First-principles data

formula, symmetry, system, method, average distance between Se and its 3 nearest neighbours [Å], average distance between Te and its 3 nearest neighbours [Å]
Sb4S2TeSeI4, Pm, 2 + 2 superlattice, PBE+D3(BJ), 2.748, 2.915